Calculated properties

Task: estimate the DFT (LDA) result for F1 Tl1 in Cmcm, no. 63 (remark: doubtful: it includes the strain energy of another functional's geometry).
Answer: energy relative to the Pbcm phase 17.71 meV per atom